clean Si(001)-(2×1) terraces separated by rebonded SB steps, reaction SiH3Cl(g) → SiH2Cl* + H* (dissociative adsorption) at two neighbouring rebonded atoms at a step's foot (bare Si and bare Si), in-plane supercell area 4.73 nm² by HSE06-D3(BJ)//r2SCAN+rVV10 (remark: r2SCAN+rVV10 missed its lab check on barriers; the steps were kept buckled, though a level form with spins is lower in some methods) => Ea from the adsorbed state 0.11 eV, apparent activation energy (TS relative to the separated reactants) -0.51 eV, overall energy barrier (largest rise from any state to a later one) 0.11 eV
amorphous SiO2 with 4.1 OH per nm², etch step (*O)Si(OH)3 + H2O(g) → *OH + Si(OH)4(g) (H2O breaking the last Si-O back bond, with a neighbouring group of the surface as the proton's relay; once the site has reacted with 2 H2O), at the Si that starts bonded to O at 1.62, O at 1.63, O at 1.63 and O at 1.63 Å, whose 1.63 Å bond breaks, 1.45 nm² cell by HSE06-D3(BJ)//r2SCAN+rVV10 with a ωB97M-V cluster correction (remark: r2SCAN+rVV10 missed its lab check on barriers; one patch of a glass that a learned potential made; one site of one small amorphous model; the surface is metastable, as it has a lower form) => Ea (from the adsorbed state) 1.84 eV, E(TS) − E(separated reactants) 1.15 eV, transition-state energy relative to the adsorbed products 1.27 eV